Relaxed structures from a DFT study of these cases:
- a 2-atom Al cluster on bare WC(0001), ending in W
- a single Al adatom on bare WC(0001), ending in W
- a 3-atom Al cluster on bare WC(0001), ending in W
- a 4-atom Al cluster on bare WC(0001), ending in W
- a 5-atom Al cluster on bare WC(0001), ending in W
- a 6-atom Al cluster on bare WC(0001), ending in W

They can include metastable forms and reference structures, such as a clean host or a free molecule. Learned potentials proposed many of the starting structures, and made any amorphous part.

A slab (AlC36W48, net moment 2 μB), relaxed in r2SCAN+rVV10 with the first 36 atoms held:
85
Lattice="10.0706 0 0 -5.0353 8.7213 0 0 0 27" pbc="T T F"
W 0 0 2
W 5.035 0 2
W 2.518 1.454 2
W 7.553 1.454 2
W 0 2.907 2
W 5.035 2.907 2
W -2.518 4.361 2
W 2.518 4.361 2
W 0 5.814 2
W 5.035 5.814 2
W -2.518 7.268 2
W 2.518 7.268 2
C 1.678 0 3.416
C 6.714 0 3.416
C -0.839 1.454 3.416
C 4.196 1.454 3.416
C 1.678 2.907 3.416
C 6.714 2.907 3.416
C -0.839 4.361 3.416
C 4.196 4.361 3.416
C -3.357 5.814 3.416
C 1.678 5.814 3.416
C -0.839 7.268 3.416
C 4.196 7.268 3.416
W 0 0 4.833
W 5.035 0 4.833
W 2.518 1.454 4.833
W 7.553 1.454 4.833
W 0 2.907 4.833
W 5.035 2.907 4.833
W -2.518 4.361 4.833
W 2.518 4.361 4.833
W 0 5.814 4.833
W 5.035 5.814 4.833
W -2.518 7.268 4.833
W 2.518 7.268 4.833
C 1.679 0 6.252
C -0.838 1.453 6.251
C 4.197 1.454 6.251
C 1.678 2.908 6.252
C 6.714 2.908 6.252
C -0.84 4.362 6.255
C 4.196 4.364 6.254
C -3.357 5.814 6.259
C 1.676 5.814 6.254
C -0.84 7.267 6.255
C 4.196 7.265 6.254
C 1.678 8.72 6.252
W 7.554 1.45 7.662
W 2.519 1.457 7.662
W 0.001 2.908 7.667
W 5.033 2.908 7.664
W -2.518 4.36 7.673
W 2.517 4.363 7.668
W -0.001 5.814 7.675
W 5.038 5.814 7.678
W -2.518 7.268 7.673
W 2.517 7.266 7.668
W 0.001 8.72 7.667
W 5.033 8.72 7.664
C 1.669 0.023 9.084
C -0.836 1.447 9.1
C 4.2 1.46 9.1
C 1.679 2.91 9.1
C 6.704 2.884 9.084
C -0.83 4.362 9.11
C 4.195 4.364 9.108
C -3.348 5.814 9.134
C 1.676 5.814 9.108
C -0.83 7.266 9.11
C 4.195 7.264 9.108
C 1.679 8.719 9.1
W 0.006 0 10.454
W 5.042 0.01 10.454
W 7.557 1.439 10.45
W 2.522 1.467 10.45
W 0.007 2.897 10.454
W 5.041 2.907 10.454
W 7.55 4.288 10.47
W 2.517 4.364 10.457
W 0.002 5.814 10.48
W 5.028 5.814 10.48
W -2.521 7.34 10.47
W 2.517 7.264 10.457
Al -2.317 5.815 12.563

A slab (AlC36W48, net moment 1 μB), relaxed in RPBE with the first 36 atoms held:
85
Lattice="10.0706 0 0 -5.0353 8.7213 0 0 0 27" pbc="T T F"
W 0 0 2
W 5.035 0 2
W 2.518 1.454 2
W 7.553 1.454 2
W 0 2.907 2
W 5.035 2.907 2
W -2.518 4.361 2
W 2.518 4.361 2
W 0 5.814 2
W 5.035 5.814 2
W -2.518 7.268 2
W 2.518 7.268 2
C 1.678 0 3.416
C 6.714 0 3.416
C -0.839 1.454 3.416
C 4.196 1.454 3.416
C 1.678 2.907 3.416
C 6.714 2.907 3.416
C -0.839 4.361 3.416
C 4.196 4.361 3.416
C -3.357 5.814 3.416
C 1.678 5.814 3.416
C -0.839 7.268 3.416
C 4.196 7.268 3.416
W 0 0 4.833
W 5.035 0 4.833
W 2.518 1.454 4.833
W 7.553 1.454 4.833
W 0 2.907 4.833
W 5.035 2.907 4.833
W -2.518 4.361 4.833
W 2.518 4.361 4.833
W 0 5.814 4.833
W 5.035 5.814 4.833
W -2.518 7.268 4.833
W 2.518 7.268 4.833
C 1.679 0 6.271
C 6.713 -0.001 6.271
C -0.838 1.453 6.27
C 4.197 1.454 6.27
C 1.678 2.908 6.271
C 6.714 2.908 6.271
C -0.84 4.362 6.272
C 4.196 4.363 6.272
C -3.357 5.814 6.275
C 1.677 5.814 6.273
C -0.84 7.267 6.272
C 4.196 7.266 6.272
W 10.069 0 7.701
W 2.518 1.455 7.7
W 7.553 1.452 7.7
W 0 2.908 7.702
W 5.034 2.907 7.701
W -2.518 4.361 7.706
W 2.518 4.362 7.703
W -0.001 5.814 7.708
W 5.037 5.814 7.71
W -2.518 7.268 7.706
W 2.518 7.267 7.703
W 0 8.72 7.702
C 1.674 0.017 9.143
C 6.709 2.891 9.143
C -0.837 1.45 9.152
C 4.198 1.457 9.152
C 1.679 2.909 9.153
C -0.836 4.362 9.157
C 4.196 4.363 9.158
C -3.349 5.814 9.173
C 1.673 5.814 9.16
C -0.836 7.266 9.157
C 4.196 7.266 9.158
C 1.679 8.719 9.153
W 0.005 0.001 10.522
W 5.036 0.001 10.516
W 7.557 1.439 10.52
W 2.522 1.469 10.521
W 0.001 2.906 10.516
W 5.04 2.906 10.522
W 7.543 4.311 10.544
W 2.518 4.366 10.524
W -0.005 5.814 10.542
W 5.04 5.814 10.54
W -2.527 7.317 10.544
W 2.518 7.263 10.524
Al -2.348 5.814 12.746

A slab (AlC36W48, net moment 1.2 μB), relaxed in PBEsol with the first 36 atoms held:
85
Lattice="10.0706 0 0 -5.0353 8.7213 0 0 0 27" pbc="T T F"
W 0 0 2
W 5.035 0 2
W 2.518 1.454 2
W 7.553 1.454 2
W 0 2.907 2
W 5.035 2.907 2
W -2.518 4.361 2
W 2.518 4.361 2
W 0 5.814 2
W 5.035 5.814 2
W -2.518 7.268 2
W 2.518 7.268 2
C 1.678 0 3.416
C 6.714 0 3.416
C -0.839 1.454 3.416
C 4.196 1.454 3.416
C 1.678 2.907 3.416
C 6.714 2.907 3.416
C -0.839 4.361 3.416
C 4.196 4.361 3.416
C -3.357 5.814 3.416
C 1.678 5.814 3.416
C -0.839 7.268 3.416
C 4.196 7.268 3.416
W 0 0 4.833
W 5.035 0 4.833
W 2.518 1.454 4.833
W 7.553 1.454 4.833
W 0 2.907 4.833
W 5.035 2.907 4.833
W -2.518 4.361 4.833
W 2.518 4.361 4.833
W 0 5.814 4.833
W 5.035 5.814 4.833
W -2.518 7.268 4.833
W 2.518 7.268 4.833
C 1.679 0 6.247
C 6.713 -0.001 6.247
C -0.838 1.453 6.246
C 4.197 1.454 6.246
C 1.678 2.908 6.247
C 6.714 2.907 6.247
C -0.84 4.362 6.248
C 4.195 4.363 6.248
C 1.677 5.814 6.249
C -0.84 7.267 6.248
C 4.195 7.265 6.248
C -3.357 5.814 6.252
W 5.036 0 7.659
W 10.068 0 7.657
W 2.519 1.457 7.656
W 7.554 1.451 7.656
W 0 2.908 7.659
W 5.033 2.908 7.657
W -2.518 4.36 7.662
W 2.517 4.362 7.661
W -0.001 5.814 7.666
W 5.037 5.814 7.668
W -2.518 7.268 7.662
W 2.517 7.266 7.661
C 1.671 0.022 9.074
C -0.836 1.449 9.088
C 4.2 1.458 9.088
C 1.678 2.911 9.088
C 6.707 2.885 9.074
C -0.834 4.362 9.094
C 4.196 4.364 9.095
C -3.348 5.814 9.111
C 1.672 5.814 9.096
C -0.834 7.267 9.094
C 4.196 7.264 9.095
C 1.678 8.718 9.088
W 0.007 0 10.435
W 5.037 0.004 10.432
W 7.558 1.437 10.432
W 2.522 1.471 10.432
W 0.002 2.904 10.432
W 5.042 2.907 10.436
W 2.518 4.366 10.438
W 2.518 7.263 10.438
W 7.543 4.295 10.451
W -0.005 5.814 10.457
W 5.04 5.814 10.458
W -2.528 7.333 10.451
Al -2.319 5.815 12.551
